DFT results

The reaction O-H* + Ru(acac)2(CO)2 → O-Ru(acac)(CO)2* + Hacac (Ru(acac)2(CO)2 = bis(acetylacetonato)dicarbonylruthenium) on amorphous SiO2 surface with an OH density of 4.1 nm⁻² (1.45 nm² cell) was studied in r2SCAN+rVV10 (remark: this method missed its lab check on barriers; an approximate top, which may be no true saddle; crowded by its periodic images; one patch of a glass that a learned potential made; the saddle may be that of another motion; the slab has a lower form), where its activation energy E_a referenced to the adsorbed state equals 1.12 eV and its ΔE_TS (vs. separated reactants) equals -0.21 eV.
The etch step (*Si)2(*SiF)SiF → the surface without it + SiF2(g) (SiF2 leaving, with its neighbour's F) on Si(100)-(2×1):F with one F on each dimer atom (1.18 nm² cell) was studied in r2SCAN+rVV10 (remark: this method missed its lab check on barriers; for the first to leave a perfect terrace; the products lie above the transition state; the saddle covers only part of the step), where its barrier height equals 1.99 eV.